Task: estimate the MACE-MPA-0 (machine-learned potential) result for Sn4Au2PdCo in #12.
Answer: heat of formation -0.24 eV atom⁻¹